- RbNaMg2F6 in P4/mmm: SevenNet-0 (machine-learned potential) energy of mixing from RbMgF3 and NaMgF3 in the Pm-3m structure 2.674 meV/atom